compound, space group, case, theory, remark, conduction-band effective mass [m_0]
rhombohedral lutetium(III) sulfide (Lu2S3), R-3c, -, "r2SCAN, without spin-orbit coupling, over all directions", -, 0.99
chalcopyrite ZnGeP2, I-42d, carriers: electrons, "HSE06 with spin-orbit coupling where it matters, over all directions", -, 0.38
MgHg2Te3, Cc, -, "r2SCAN+rVV10, without spin-orbit coupling, over all directions", -, 0.08
cubic In3AlAs4, P-43m, -, "r2SCAN+rVV10, without spin-orbit coupling, over all directions", -, 0.06
tetragonal Ru2Ge3, -, -, "HSE06 with spin-orbit coupling where it matters, over all directions", -, 2.72
zinc-blende magnesium selenide, -, -, "r2SCAN, without spin-orbit coupling, over all directions", -, 0.22
monoclinic Ba2TiOF6, C2/m, -, "r2SCAN+U+rVV10, without spin-orbit coupling, over all directions", -, 19.69
defect chalcopyrite cadmium aluminum selenide, -, -, "HSE06 with spin-orbit coupling where it matters, over all directions", -, 0.22
NbSiO4, I41/amd, -, "r2SCAN, without spin-orbit coupling, over all directions", -, 2.98
tetragonal NbMo2O6, P42/mnm, -, "HSE06 with spin-orbit coupling where it matters, over all directions", without spin-orbit coupling, 0.87
orthorhombic Ra2PrInSe5, Cmc21, -, HSE06 with spin-orbit coupling where it matters, without spin-orbit coupling, 0.25
orthorhombic La3InTe6, Cmc21, -, "r2SCAN+rVV10, without spin-orbit coupling, over all directions", -, 0.68
scheelite-type sodium yttrium molybdate, I-4, -, "r2SCAN+rVV10, without spin-orbit coupling, over all directions", -, 2.64
cubic magnesia (MgO), Fm-3m, -, "r2SCAN, without spin-orbit coupling, over all directions", -, 0.37
defect chalcopyrite zinc thiogallate, -, -, r2SCAN meta-GGA, -, 0.26
AgZn2GaTe4, Cm, -, "HSE06 with spin-orbit coupling where it matters, over all directions", -, 0.16